Calculated properties

trigonal AuGa4AlSb6 in #156 by vdW-DF2 => volume 33.0 Å³/atom
orthorhombic TiNb2C2 in #71 by r2SCAN => N(E) within ~0.2 eV of E_F 0.446 states/eV per atom
monoclinic Tl2Ti2O7 in #12 by r2SCAN => mean bond length at the Tl site for 6-fold coordination 2.261 angstrom
triclinic In2AlGaTe4 in #1 by PET-OMat-S (machine-learned potential) (remark: without LO-TO splitting) => highest phonon wavenumber at q = 0 (without LO–TO splitting) 305 cm⁻¹
AlB2-type chromium diboride, +2.25% [1-100]/[11-20] shear strain by MS-B86bl => magnetic moment per atom 0.64 μ_B/atom
tetragonal SrRhZnAl2 in #107 by r2SCAN => lowest optical phonon frequency at Γ (imaginary shown as negative) 110.7 cm⁻¹
LiNaCl2 in I-42d by PBEsol => lowest optical phonon frequency at Γ (imaginary shown as negative) 74.31 cm⁻¹, mean high-frequency relative permittivity 2.327, polarization-averaged long-wavelength refractive index 1.525, double refraction (n_e − n_o) 0.000
tetragonal CdPtNiZn in #119 by PET-OMat-S (machine-learned potential) (remark: without LO-TO splitting) => highest phonon wavenumber at q = 0 (without LO–TO splitting) 198 cm⁻¹
ZrTaAlC in P-6m2 by PET-MAD-S 1.6 (machine-learned potential) => enthalpy of formation -0.68 eV atom⁻¹
trigonal WMo2Se2Te4 in #156, +1% (0001) biaxial strain by SCAN+rVV10 => mean in-plane normal stress in the tension-positive convention 1.687 GPa
ScTi2N2 in Immm by PBEsol => N(E) within ~0.2 eV of E_F 0.533 states/eV per atom, Voigt–Reuss–Hill shear modulus 132.1 GPa, Hill-averaged Young's modulus 319.0 GPa, Drude ħω_p (rms average over x, y and z) 4.020 eV, mean ρ_0 × λ over crystal directions 12.12 10⁻¹⁶ Ω m², isotropic Poisson ratio (VRH) 0.207
orthorhombic BaCd2S3 in #71 by LDA (remark: without LO-TO splitting) => highest phonon wavenumber at q = 0 (without LO–TO splitting) 287 cm⁻¹